Q: What does r2SCAN+SOC give for ordered Ge₀.₈Sn₀.₂Te in Immm (remark: doubtful: the gap is so narrow that the bands may be crossed or inverted)?
A: The calculated energy band gap is 0.02 eV.

Q: What does r2SCAN give for lanthanum ditelluride in C2/m (+0.75% uniaxial strain along [100])?
A: The calculated energy band gap is 0.76 eV.

Task: estimate the rVV10 result for WTi2S5Te in P3m1 (on the lattice of WMo2S5Te).
Answer: calculated energy band gap 0.00 eV

Experiment gives unstrained BN (zincblende, F-43m) a band gap of 6.4 eV (300 K, indirect).
Task: estimate the PBEsol result for BN in F-43m (-1.5% uniaxial strain along [111], other dimensions held).
Answer: calculated energy band gap 4.23 eV